Computed values

Q: What does B3LYP-D4/C-PCM with 12 explicit outer waters give for [La(C₃H₂O₄)(OH)(H₂O)₆] in water (dodecahedral, singlet, ligand bound by 1 carboxyl O; ligand, in any protonation state: malonate)?
A: The La–O(ligand carboxyl) bond distance (mean) is 2.556 Å, the mean La–OH bond distance is 2.460 Å, the mean La–O(water) bond distance is 2.671 Å, the hydrogen-bond number N_HB (donor: solute, acceptor: outer waters) is 8 and the count of accepted hydrogen bonds from outer-sphere water is 8.